Computed values

According to PBEsol on HSE06 geometries, a Si monovacancy (VSi) in α-quartz SiO$_{2}$ (space group P3$_{2}$21) (charge -3, spin 1/2, about C1 symmetry, nucleus: O with 2 Si at 1.59 to 1.65 Å, 4.97 Å from the atom with the most spin) (remark: HSE06, which gave the structure, may spread the hole too far) has an isotropic hyperfine interaction with the oxygen-17 nucleus of -16.1 MHz, an A$_{dip}$(¹⁷O) (A∥ = A$_{iso}$ + 2A_dip) of -3.24 MHz, a ¹⁷O quadrupole coupling constant of -5.24 MHz and a N↑ − N↓ in the atom's Voronoi cell of 0.020 electrons.